Compound, Symmetry, Functional, Remark, Result
LiTlS, P3m1, DFT-r2SCAN, without LO-TO splitting, highest-frequency Γ mode without LO–TO splitting 373 cm^-1
Al5B2P2N5, R3m, PET-MAD-S 1.6 (machine-learned potential), -, heat of formation -1.0 eV per atom